Computed values

Ag₂Ca (Imma), substitutional Zr impurity at the Ca site, 1 in every 8 substituted by DFT-PBEsol -> DOS within ~0.4 eV of E_F 0.534 states/eV per atom
Ba₂SeH₂(10-11) slab (P-3m1), 10.4 Å slab by DFT-r2SCAN -> ionisation energy 3.04 eV
Zr2TaNbTe8 (P-3m1), neutral Nb-on-Zr antisite, 36-atom cell by BEEF-vdW -> DOS within ~0.4 eV of E_F 0.555 states/eV per atom
HgNaPS₄(100) slab (I-4), 6.3 Å slab by DFT-PBEsol -> ⟨d_NN⟩ 2.196 Å, distance between the top and bottom atomic planes of the slab 5.285 Å, shortest interatomic distance 1.981 Å
Y₆C₂N (C2/m) by DFT (LDA) -> DOS within ~0.2 eV of E_F 0.914 states/eV per atom
V₄NbTi (F-43m), neutral vanadium-on-Ti antisite defect, 24-atom supercell, referenced to the pure elements by BEEF-vdW (remark: doubtful: it includes the strain energy of another functional's geometry) -> defect formation enthalpy ΔH_f 0.17 eV
Ga₄Mo₇TaC₄ (Aem2), large pair separation by DFT-PBEsol -> DOS within ~0.4 eV of E_F 0.572 states/eV per atom, defect–defect interaction energy (negative if attractive) 0.018 eV
Hg₇Se₂Te₅ (Cm) by DFT-HSE06 -> calculated HOMO-LUMO energy gap ΔE_HL 0.000 eV